With r2SCAN, we obtain for CoIr2Ge4 in C2/m, monoclinic a B_0 of 136 GPa.